According to r2SCAN meta-GGA, NaLi3Pa2Se6 (C2/m) has a magnitude of the Pa spin magnetic moment with spin-orbit coupling of 0.85 μB.
According to r2SCAN meta-GGA, FeIr2 (P-3m1) has a magnitude of the Fe spin magnetic moment with spin-orbit coupling of 3.06 μB and a magnitude of the Ir spin magnetic moment with spin-orbit coupling of 0.21 μB.
According to r2SCAN meta-GGA, Ta4Mn3Co (Pmmm) has a magnitude of the Co spin magnetic moment with spin-orbit coupling of 1.63 μB and a net spin magnetic moment including spin–orbit interaction of 1.79 μB per formula unit.
At the r2SCAN meta-GGA level, MnAu4Bi (P4/mmm) shows a magnitude of the Mn spin magnetic moment with spin-orbit coupling of 4.26 μB and a net spin magnetic moment including spin–orbit interaction of 4.33 μB per formula unit.
At the r2SCAN+rVV10 level, CrSb2S4Br (C2/m) shows a magnitude of the Cr spin magnetic moment with spin-orbit coupling of 2.77 μB.
At the r2SCAN meta-GGA level, MnNi2Ir (P4/mmm) shows a magnitude of the Mn spin magnetic moment with spin-orbit coupling of 3.44 μB, a magnitude of the Ni spin magnetic moment with spin-orbit coupling of 0.56 μB, a magnitude of the Ir spin magnetic moment with spin-orbit coupling of 0.22 μB and a net spin magnetic moment including spin–orbit interaction of 4.68 μB per formula unit.
At the r2SCAN+rVV10 level, Cs3NaU3Se8 (R-3m) shows a magnitude of the U spin magnetic moment with spin-orbit coupling of 1.88 μB and a net spin magnetic moment including spin–orbit interaction of 5.68 μB per formula unit.
According to r2SCAN+rVV10, Ba2UTe4 (Pbam) has a magnitude of the U spin magnetic moment with spin-orbit coupling of 2.05 μB.
At the r2SCAN meta-GGA level, Hf2CrPd (P4/mmm) shows a magnitude of the Hf spin magnetic moment with spin-orbit coupling of 0.20 μB, a magnitude of the Cr spin magnetic moment with spin-orbit coupling of 1.72 μB and a net spin magnetic moment including spin–orbit interaction of 1.08 μB per formula unit.
According to r2SCAN+U+rVV10, MnHfBr6 (P-31c) has a magnitude of the Mn spin magnetic moment with spin-orbit coupling of 4.55 μB.
According to r2SCAN meta-GGA, NbFe2Pt (P4/mmm) has a magnitude of the Nb spin magnetic moment with spin-orbit coupling of 0.84 μB, a magnitude of the Fe spin magnetic moment with spin-orbit coupling of 2.22 μB and a net spin magnetic moment including spin–orbit interaction of 2.94 μB per formula unit.
According to r2SCAN meta-GGA, GdIrGe2 (Immm) has a magnitude of the Gd spin magnetic moment with spin-orbit coupling of 7.04 μB.
According to r2SCAN+U, FrZnCrF6 (Imma) has a magnitude of the Cr spin magnetic moment with spin-orbit coupling of 2.39 μB.
According to r2SCAN meta-GGA, V2Te3 (P2_1/m) has a magnitude of the V spin magnetic moment with spin-orbit coupling of 2.03 μB.
At the r2SCAN+U level, Li4Ni3Mn3Te2O16 (Cm) shows a magnitude of the Ni spin magnetic moment with spin-orbit coupling of 1.66 μB and a net spin magnetic moment including spin–orbit interaction of 5.00 μB per formula unit.
At the r2SCAN+rVV10 level, CsAgPuS3 (Cmcm) shows a magnitude of the Pu spin magnetic moment with spin-orbit coupling of 3.91 μB and a net spin magnetic moment including spin–orbit interaction of 3.86 μB per formula unit.
According to r2SCAN meta-GGA, Co2Ni5Ir (Immm) has a magnitude of the Co spin magnetic moment with spin-orbit coupling of 2.03 μB, a magnitude of the Ni spin magnetic moment with spin-orbit coupling of 0.84 μB, a magnitude of the Ir spin magnetic moment with spin-orbit coupling of 0.57 μB and a net spin magnetic moment including spin–orbit interaction of 8.23 μB per formula unit.
At the r2SCAN meta-GGA level, NaCuUS3 (Cmcm) shows a magnitude of the U spin magnetic moment with spin-orbit coupling of 1.82 μB and a net spin magnetic moment including spin–orbit interaction of 1.89 μB per formula unit.
According to r2SCAN meta-GGA, Ba2GdPaO6 (C2/m) has a magnitude of the Gd spin magnetic moment with spin-orbit coupling of 6.82 μB and a net spin magnetic moment including spin–orbit interaction of 6.97 μB per formula unit.
At the r2SCAN meta-GGA level, NaNiPu2S4 (Cmcm) shows a magnitude of the Ni spin magnetic moment with spin-orbit coupling of 0.74 μB, a magnitude of the Pu spin magnetic moment with spin-orbit coupling of 4.43 μB and a net spin magnetic moment including spin–orbit interaction of 8.71 μB per formula unit.
According to r2SCAN+U, Cs4UCl7 (C2/m) has a magnitude of the U spin magnetic moment with spin-orbit coupling of 2.59 μB and a net spin magnetic moment including spin–orbit interaction of 2.90 μB per formula unit.
At the r2SCAN+rVV10 level, Tl2UBr5Cl (I4mm) shows a magnitude of the U spin magnetic moment with spin-orbit coupling of 1.74 μB.
At the r2SCAN meta-GGA level, MgTaCoRu (F-43m) shows a magnitude of the Co spin magnetic moment with spin-orbit coupling of 0.76 μB.
According to r2SCAN meta-GGA, CsSr2NpO5 (Immm) has a magnitude of the Np spin magnetic moment with spin-orbit coupling of 1.67 μB.